First-principles data

At the Stillinger-Weber (force field) level, Zn2SeS [Cm] shows an energy of mixing from ZnSe and ZnS in the P63mc structure of 10.62 meV/atom.